At the HSE level, a lithium interstitial in ordered In0.125Al0.875N in Cm, #8 (ordered alloy, elemental reference states for all atomic chemical potentials) (remark: a lower state may be missing; not checked against measurements) shows an E_form (EF at midgap) of 0.49 eV, a ground-state defect charge for EF − EV = Eg/2 of 1 e and an E_form at the VBM (q = +1) of -1.78 eV.
According to rev-vdW-DF2//r2SCAN+rVV10, the reaction Al* + 3 F* + CH4(g) → Al vacancy + AlF2(CH3)(g) + HF(g) at a top Al atom (originally bonded to 3 O and 3 F) on fluorinated α-Al2O3(0001) with 15.3 F/nm² (1.37 nm² surface cell) (remark: r2SCAN+rVV10 missed its lab check on which materials etch) has an overall energy of reaction per atom etched of 5.68 eV.
At the ωB97M(2)//PBE0-D3(BJ) level, the gas-phase reaction BH2(SMe) → BH + MeSH (remark: not checked against measurements; the saddle lies below the separated products; the program warned about an electronic state) shows an enthalpy of activation at 298 K (one step) of 422.2 kJ mol⁻¹.
At the optB88-vdW//rev-vdW-DF2 level, the reaction MoO2Cl2(g) + 2/9 (CH3)3CNH2(g) → Mo(s) + 8/9 CO2(g) + 1/9 N2(g) + 2 HCl(g) + 2/9 H2O(g) (remark: this method missed its lab check, putting depositions too far uphill) shows a ΔE_elec of reaction of 2.10 eV, a ΔrG at 200 °C, pi = 1 bar for every gas of 0.70 eV, a ΔrG at 300 °C, pi = 1 bar for every gas of 0.45 eV and a ΔrG at 400 °C, pi = 1 bar for every gas of 0.20 eV.
At the rev-vdW-DF2 with spin-orbit coupling level, a vdW heterojunction of 1L PtS2 on 1L GaS with antiparallel AbbA-BaC stacking order (stacking notation starts at the bottom, capitals mark anions, common in-plane lattice imposed on the layers) (remark: not checked against measurements) shows a valence-band maximum (VBM) energy referenced to the upper vacuum level, at a fraction 0.27 of the path from Γ to K of -6.204 eV, a fraction of the VBM probability density in layer 1 from the bottom of 42 %, a fraction of the VBM probability density in layer 2 from the bottom of 58 %, a vacuum-aligned CBM (top-side vacuum, 0.46 of the way from Γ to M) of -4.805 eV, a wavefunction weight on layer 1 from the bottom at the conduction band edge Ec of 3 % and a wavefunction weight on layer 2 from the bottom at the conduction band edge Ec of 97 %.
According to ωB97M-V/SMD//B3LYP-D4, the aqueous cleavage of the Si-N bond of Si(NH2)2F-N(SiH3)2 (a cluster model of silicon nitride) by water (helped by H3PO4) (3 further explicit waters, etchant at 1 mol/L, associative path) (remark: this method missed its lab check; ωB97M-V's Si-N barriers are far below those from measured etch rates) has a gas-phase electronic component of the free-energy barrier at 25 °C of -80.1 kJ mol⁻¹, a continuum solvation component of the Gibbs free energy barrier at 25 °C of 35.9 kJ mol⁻¹, a ΔZPVE term in ΔG‡ (25 °C) of 13.7 kJ mol⁻¹, a thermal enthalpy correction to ΔG‡ (excluding ZPE) at 25 °C of -0.3 kJ mol⁻¹ and a contribution of the entropy of activation to ΔG‡ at 25 °C (−TΔS‡) of 56.9 kJ mol⁻¹.
According to ωB97M-V//ωB97X-D3(BJ), the CF3⁻ + H dissociation channel of electron attachment to an isolated CHF3 molecule (remark: not checked against measurements) has an Eth (thermochemical, 0 K) of 2.69 eV.
According to scalar-relativistic ωB97M-V, an isolated pair of neutral Si and Zn atoms (lowest electronic state found, relative to the separate atoms) (remark: not checked against measurements) has a pair interaction energy at an interatomic distance of 0.5 Å of 820.0 eV, a pair interaction energy at an interatomic distance of 0.6 Å of 480.3 eV, a pair interaction energy at an interatomic distance of 0.7 Å of 278.8 eV, a pair interaction energy at an interatomic distance of 0.8 Å of 162.0 eV, a pair interaction energy at an interatomic distance of 0.9 Å of 97.81 eV and a pair interaction energy at an interatomic distance of 1 Å of 61.76 eV.
At the r²SCAN level, an O atom (bonded to 2 Ga and 1 Zn; 3.19 Å from the defect) at an O vacancy (charge 0; the missing O was bonded to 1 In, 1 Ga and 2 Zn; nearest metals Ga at 1.6 Å, Zn at 1.9 Å, Zn at 2.5 Å, In at 2.5 Å and Ga at 3.5 Å) in amorphous InGaZnO4 (cooled at 3 K/ps) (remark: not checked against measurements; a learned potential made the glass; with the core hole its sign may differ) shows an initial-state ΔBE(O 1s) vs. the O mean in the defect-free film of -0.42 eV and an initial-state ΔBE(O 1s) vs. the same atom without the defect of -0.27 eV.
At the RPBE//rev-vdW-DF2 level, the reaction IrH(PF3)4* + H* → Ir(PF3)4* + H2* on Al/Ir-terminated IrAl(110) (remark: this method puts whole depositions too far uphill) shows an energy of reaction with all species adsorbed separately of 1.23 eV.
According to scalar-relativistic CCSD(T), an isolated neutral As–Ag atom pair (lowest state found, impact parameter b = 0, vs. Ecm) (remark: not checked against measurements) has a distance of closest approach r0 at E = 1 eV of 1.894 Å, a distance of closest approach r0 at E = 3 eV of 1.785 Å, a distance of closest approach r0 at E = 10 eV of 1.592 Å, a distance of closest approach r0 at E = 30 eV of 1.370 Å, a distance of closest approach r0 at E = 100 eV of 1.116 Å and a distance of closest approach r0 at E = 300 eV of 0.887 Å.
According to GGA-PBEsol, the clean AlN(10-10) surface with an adsorbed Ru_5 cluster (best structure from the search, no reaction with the substrate) (remark: the same calculation in r2SCAN+rVV10 missed its lab check; a larger cell may hold a lower, longer shape) has an energy gain per atom on clustering of isolated adatoms (positive if clustering is favorable) of 1.54 eV, an energy to remove one atom from the cluster as an isolated adatom of 2.42 eV, a per-atom energy with the bulk metal as zero of 2.23 eV, a cohesive energy per atom of the adsorbed cluster, including its bonding to the surface, vs. free atoms (positive = bound) of 5.53 eV and an energy required to break up into separate 3- and 2-atom clusters on the surface of 3.25 eV.
At the binary-encounter-Bethe (BEB) theory on Hartree-Fock orbitals with an ωB97M-V threshold level, gaseous Ta(NEtMe) (name: (ethylmethylamido)tantalum) (remark: not checked against measurements; its ionization threshold is unsure; Hartree-Fock's electronic state may differ from DFT's) shows a total electron ionization cross section at 50 eV of 16.1 Å², a total electron ionization cross section at 70 eV of 16.6 Å², a total electron ionization cross section at 100 eV of 15.8 Å², a total electron ionization cross section at 200 eV of 12.2 Å², a total electron ionization cross section at 500 eV of 7.09 Å² and a total electron ionization cross section at 1000 eV of 4.28 Å².
At the PBE0-D3(BJ)//ωB97X-D3(BJ) level, the gas-phase dipolar dissociation e⁻ + As(CF3) → As⁺ + CF3⁻ + e⁻ (remark: not checked against measurements; an atom's spin-orbit lowering may be too small) shows an Eth (thermochemical, 0 K) of 10.62 eV.
At the HISS level, an Ga3≡N• dangling bond near the Al2O3/GaN(0001) interface (1.1 Å into the GaN from interface 2, the N face, (000-1), of GaN against Al2O3, total charge 0, reaction: N-H + H′2 → N-H′ + HH′) (remark: one path at one site in one model; not checked against measurements) shows an energy barrier from the initial state to the transition state of 2.01 eV, an Ea,rev of 2.01 eV and an EFS − EIS of 0.00 eV.
According to rev-vdW-DF2, the band of the Si-O stretch of OH bonded to Si (mixed with the motion of the slab's own bonds; one mode per cell) at the reacting site after the step O-H* + InMe3 → O-InMe2* + CH4 on hydroxylated α-cristobalite SiO2(101) (single silanols, 4.9 OH/nm²) (cell area 1.6 nm²) (remark: such values missed their lab check in r2SCAN+rVV10; the product may have lower forms) has a harmonic vibrational wavenumber ν̃ of 894 cm⁻¹.
According to PBE0-D3(BJ)//ωB97X-D3(BJ), the gas-phase DEA reaction e⁻ + SiBr → Si⁻ + Br (remark: not checked against measurements) has an Eth (thermochemical, 0 K) of 2.36 eV.
According to scalar-relativistic PBE0, an isolated neutral Mg–Au atom pair (CM-frame energies, classical scattering off the repulsive wall of the lowest electronic state found) (remark: not checked against measurements) has a diffusion cross section at 100 eV of 3.94 Å², a diffusion cross section at 300 eV of 2.39 Å², a diffusion cross section at 1000 eV of 1.23 Å² and a diffusion cross section at 3000 eV of 0.616 Å².
According to scalar-relativistic CCSD(T), an isolated pair of neutral Ne and Sn atoms (lowest electronic state found, classical scattering by the repulsive part of the potential, by centre-of-mass energy) (remark: not checked against measurements) has a diffusion cross section at 100 eV of 3.46 Å², a diffusion cross section at 300 eV of 2.07 Å², a diffusion cross section at 1000 eV of 1.01 Å² and a diffusion cross section at 3000 eV of 0.473 Å².
According to r²SCAN, an In atom (with a share of the trapped electrons; neighbours O at 2.10, 2.27 and 2.35 Å; H at 2.28 Å; nearest metal In at 2.92 Å; 1.86 Å from the defect) at an O vacancy holding one H (charge -1; as H on metal; the missing O was bonded to 4 In; nearest metals In at 1.9 Å, In at 2.1 Å, In at 2.3 Å, In at 2.6 Å and Zn at 3.1 Å) in amorphous In-Zn-O with In:Zn = 1:1 (remark: not checked against measurements; a learned potential made the glass; it may ionize in a larger cell; metals trap two of the electrons, and in HSE06 such forms are almost never as stable as charge +1; without the cell's charged background, about 0.2 eV higher per unit of positive charge; with the core hole its sign may differ) has an initial-state ΔBE(In 1s) vs. the In mean in the defect-free film of 0.37 eV and an initial-state ΔBE(In 1s) vs. the same atom without the defect of -0.29 eV.
At the LAK level, Rh5Ga2As in Pbam (r2SCAN structure, axes c < a < b) shows a ballistic-limit conductance per cross-sectional area, current crossing the (111) plane of 0.443 ×10¹⁵ S/m².
According to PBEsol on r2SCAN+rVV10 geometries, a shorted capacitor of wurtzite AlN (0001) between N-ended VN(111) electrodes (8 cation planes thick, rock-salt VN strained to fit the film, abrupt single-domain model) (remark: not checked against measurements; the electrode is strained by up to 5.6%; an electrode reconstructed) has an electric field in the film perpendicular to the interfaces (positive in the polarisation direction) of 2.7 MV/cm.
At the ωB97X-D3(BJ) level, gaseous SiH2(nPr)⁺ (singlet, cation of: dihydrido(propyl)silicon) shows a zero-point energy of 3.024 eV.
At the r2SCAN+rVV10 level, wurtzite Al0.75Sc0.25N with In on 12.5% of the cation sites (stress-free, one quasi-random Al30Sc12In6N48 cell, single domain) (remark: not checked against measurements) shows a 33 component of the piezoelectric stress tensor e of 2.03 C/m², a 31 component of the piezoelectric stress tensor e of -0.69 C/m², a 15 component of the piezoelectric stress tensor e of -0.31 C/m² and an e31,f of -1.72 C/m².
At the PBE0-D3(BJ)/SMD//B3LYP-D4 level, the aq. reaction producing SiH2(OH)(SiH3) + H2 from H2O + Si2H6 (in pure water, 1 M undissociated molecules, continuum solvation only) (remark: checked against only a few measurements) shows a free energy of reaction ΔGr (T = 25 °C) of -41.0 kJ mol⁻¹.
At the ωB97M-V/SMD//B3LYP-D4 level, the aqueous SiH2(GeH3)-GeH3 + H2F3⁻ reaction (Si–Ge cleavage, SiGe cluster model) (3 additional explicit water molecules, 1 M etchant, associative mechanism) (remark: this method missed its lab check; no saddle was found, so a constrained structure stands in for it) shows a Gibbs energy of the Si–Ge cleavage transition state (TS2) at 25 °C measured from the reactants at infinite separation of 84.4 kJ mol⁻¹.
According to rev-vdW-DF2, solid Ga(C9H15N2)(Me)2 (C9H15N2 has SMILES CC(C)(C)NCc1ccc[n-]1) (molecular crystal, space group P21/c, 4 formula units per primitive cell, hypothetical packing copied from the Al analogue) (remark: this method missed its lab check on differences between like compounds; this functional's sublimation energies depend on the pseudopotentials) has a static-lattice sublimation energy of 115.6 kJ mol⁻¹, a latent heat of sublimation at 298 K, estimated by subtracting 2RT from the static energy of 110.7 kJ mol⁻¹, an energy cost of breaking up the lattice into free molecules without geometry relaxation of 126.4 kJ mol⁻¹ and an energy change on relaxing an isolated molecule from its crystal geometry of -10.8 kJ mol⁻¹.
At the rev-vdW-DF2 level, the ligand dissociation step Al[MeC(NiPr)2]Cl2* → AlCl2* + MeC(NiPr)2* on the Al/Co-terminated (110) facet of CoAl (iPr-amd: N,N'-diisopropylacetamidinate) (remark: this method missed its lab check; the program warned about an electronic state) shows an ETS − EIS, with the adsorbed reactant as initial state of 0.10 eV.
According to r2SCAN + Landauer transport, fcc Cu asymmetric Σ75 grain boundary (3 -4 0)/(2 -11 10) (52.2°) with interstitial F (site no. 2 of 62 in order of increasing energy from a machine-learning potential, 1.04 solutes per nm²) (remark: this method missed its lab check on pure metals' clean boundaries; the solute changed the boundary's structure) has an excess specific resistance relative to the clean boundary of 0.074 fΩ m², an ASR (area-specific resistance) of 0.270 fΩ m², a mean electron reflectance of 24.0 % and a G/A (Landauer) of 0.8878 ×10¹⁵ S/m².
According to LAK on r2SCAN geometries, an In atom (bonded to 6 O; 2.52 Å from the defect) at an O vacancy holding one H (charge -1; as H on metal; the missing O was bonded to 2 In and 2 Ga; nearest metals In at 1.5 Å, Zn at 1.7 Å, In at 2.3 Å, Ga at 2.8 Å and Ga at 3.7 Å) in amorphous In-Ga-Zn-O (In:Ga:Zn = 4:2:3) (remark: such values missed their lab check, which had only other elements; a learned potential made the glass; metals trap two of the electrons, and in HSE06 such forms are almost never as stable as charge +1) has a C_Q(¹¹⁵In) of -138 MHz.
According to r²SCAN, amorphous Ta2O5 with one added K atom (q = +1, mean over supercells) (remark: not checked against measurements; a learned potential made the glass; a lower path may be missing) has a diffusion barrier for 10 Å of travel starting at the global-minimum site of 2.76 eV.
According to r2SCAN with HSE06 band edges, a carbon interstitial in zircon-type HfO4Si (remark: a lower state may be missing) has a most positive stable charge state of 4 e and a q_min (lowest stable charge state) of -2 e.